Simulation summary

| crystal | system | functional | remark | result |
|---|---|---|---|---|
| C interstitial near the nitrided SiO2/4H-SiC interface on the polar faces | 0.6 Å into the amorphous SiO2 from interface 2, the C face, (000-1), of 4H-SiC against nitrided SiO2, bonded to 2 C at charge +2, bonded to 1 C + 3 Si at charge -2 | TASK | one site in one model; includes a wider rearrangement of the stack; its rebonding leaves an atom further out short of a bond; the defect moves or rebonds away from this site; not converged with the cell's size; the same calculation in HSE06 missed its lab check | (+1/0) charge transition level above the VBM of 4H-SiC 0.98 eV |
| missing Si atom near the Al2O3/4H-SiC(0001) interface | 5.9 Å from interface 1 toward the 4H-SiC bulk, Si face (0001) of 4H-SiC in contact with Al2O3, C-coordinated site, CN = 4 | r²SCAN | one site in one model; the defect moves or rebonds away from this site; the same calculation in HSE06 missed its lab check | (+2/+1) charge transition level above the VBM of 4H-SiC 0.97 eV; (+1/0) charge transition level above the VBM of 4H-SiC 1.63 eV; (0/-1) charge transition level above the VBM of 4H-SiC 1.22 eV |